Task: estimate the r²SCAN+rVV10 result for the etch step HF(g) → F (on 1 Zr) + H (on 1 O) (HF splitting its H-F bond, starting over Zr and O) on hydroxylated ZrO2(-111) (monoclinic) bearing 2.3 terminal OH/nm², 2.3 bridging OH/nm² and 2.3 H2O/nm² (simulation box with 1.33 nm² in-plane area).
Answer: fluorine–hydrogen separation in the transition state for the bond that breaks 1.11 Å